V₃PtN [No. 221] by GAM -> lowest zone-center optical phonon frequency (negative if imaginary) 142.3 1/cm
CoPd5 [Cmmm] by DFT (r2SCAN) -> magnetic moment 0.62 μB per atom
Sr6As3P [Cm] by TASK -> computed VBM–CBM gap 1.50 eV
Ti3Sn [P4/mmm] by DFT (PBEsol) -> ΔH_f -0.32 eV atom⁻¹
Lu₂PdAg [No. 123], +1% [110] uniaxial strain by DFT (PBEsol) -> energy difference ΔE with respect to the unstrained lattice 0.606 meV per atom, uniaxial stress (tension positive) 1.042 GPa
MgZn3Se4 [P-43m] by DFT (r2SCAN) -> ΔH_f -0.99 eV atom⁻¹
Pb₂ZrNbO₆ [No. 160] by DFT (r2SCAN) -> lowest zone-center optical phonon frequency (negative if imaginary) -62.82 1/cm
InGa₃Sb₃As [No. 25], +1.5% [100] uniaxial strain by DFT (r2SCAN) -> cell length a 4.393 angstrom, b 8.692 angstrom, unit-cell parameter c 6.063 angstrom, ρ 5.481 g/cm^3, ⟨d_NN⟩ 2.604 angstrom, d_min(As–first shell) 2.500 angstrom
CdZn₃S₄ [No. 215] by DFT (PBEsol) (remark: without LO-TO splitting) -> top zone-centre optical mode 319 1/cm
AgTlTe [Cmcm] by DFT (r2SCAN) -> computed VBM–CBM gap 0.72 eV
Ba₂STe [No. 166] by AM05 -> computed VBM–CBM gap 1.53 eV
LiBGeO4 [I-4] by GW (G₀W₀@HSE06) -> computed smallest valence-to-conduction band gap at the same k-point 8.735 eV
GeSe [No. 129], fixed GeS cell by r2SCAN+rVV10 -> maximum zone-centre phonon frequency ω_max of the modelled cell 106.1 1/cm
La₃Sb₂S [No. 164] by DFT (LDA) -> ΔH_f -1.59 eV atom⁻¹
YLuInF7 [Amm2], on the lattice of LuScInF7 by DFT (LDA) -> computed VBM–CBM gap 3.73 eV
RuAsTe [No. 14], strained +1.8% in shear between [100] and [010] by hybrid DFT (HSE06) -> computed smallest valence-to-conduction band gap at the same k-point 1.901 eV, energy difference ΔE with respect to the unstrained lattice 2.179 meV per atom, shear component of the stress tensor 1.993 GPa
Zr2Ti3VC6 [P4/mmm] by r2SCAN+SOC -> ΔH_f -0.87 eV atom⁻¹
SrIr₂Ge₂ [No. 139] by BLYP -> V/N 20.9 Å³ per atom
Sr2In2O2Te3 [C2/m] by r2SCAN+D4 (remark: doubtful) -> average electronic part of the relative permittivity 8.257, direction-averaged n(0) 2.873
anatase-type ZrO₂ [No. 141], (110)-plane biaxial strain: +2.4% by DFT (PBEsol) -> energy difference ΔE with respect to the unstrained lattice 8.205 meV per atom, average in-plane stress (σ_xx + σ_yy)/2 (tensile > 0) 3.994 GPa
Mg2CdZnSe4 [I-42m] by DFT (PBEsol) -> CBM effective mass 0.13 m_e
Ta3AlC2 [P63/mmc], at 8 GPa by DFT (PBEsol) (remark: without LO-TO splitting) -> top zone-centre optical mode 736 1/cm
Mo₃SnS₇Se [No. 156] by rVV10 -> DOS near E_F (about ±0.4 eV) 0.092 states/eV per atom, single-crystal elastic constant C11 176.3 GPa, single-crystal elastic constant C12 54.74 GPa, single-crystal elastic constant C13 13.16 GPa, single-crystal elastic constant C33 54.65 GPa, single-crystal elastic constant C44 -0.43 GPa
CaAl₂Ge₂O₈ [No. 147] by DD-RSH-CAM -> computed smallest valence-to-conduction band gap at the same k-point 8.413 eV
Y₂Mn₂FeCoGe₄ [No. 21] by DFT (r2SCAN) -> DOS near E_F (about ±0.4 eV) 0.507 states/eV per atom, DOS spin polarization near E_F -17.03 %, maximum zone-centre phonon frequency ω_max of the modelled cell 275.8 1/cm, highest spin magnetic moment among all atomic sites 3.557 Bohr magnetons, formation energy referenced to the I4̄m2 phases of YMnFeGe₂ and YMnCoGe₂ -1.866 meV per atom
Gd3GaO [Pm-3m], -2.4% uniaxial strain along [001] by hybrid DFT (HSE06) (remark: not the ground state) -> DOS near E_F (about ±0.2 eV) 0.440 states/eV per atom, DOS spin polarization near E_F 36.60 %, highest spin magnetic moment among all atomic sites 7.175 Bohr magnetons, energy difference ΔE with respect to the unstrained lattice 4.354 meV per atom, uniaxial stress (tension positive) -2.444 GPa
InAlP2 [P-4m2] by ωB97X -> computed smallest valence-to-conduction band gap at the same k-point 6.896 eV [experiment: Al0.5In0.5P (alloy, F-43m): smallest direct gap = 2.61 eV (film, 6e+17 carriers per cm³, p-type cladding layer in laser structure, photoreflectance)]
Bi₃InSe₃Te₃ [No. 160] by optPBE-vdW -> CBM effective mass 0.20 m_e
Ge₃SbGaTe₆ [No. 160] by r2SCAN+rVV10 -> DOS near E_F (about ±0.4 eV) 0.302 states/eV per atom
V3MoN4 [P-6m2] by DFT (r2SCAN) -> room-temperature resistivity 10.7 micro-ohm cm
CrMn₂Ni [No. 225], (001)-plane biaxial strain: +1.2% by PET-OMat-S (machine-learned potential) -> lowest zone-center optical phonon frequency (negative if imaginary) 192.2 1/cm
TaFe₂Rh [No. 139], fixed CrFe₂Rh cell by DFT (r2SCAN) (remark: doubtful; without LO-TO splitting) -> top zone-centre optical mode 307 1/cm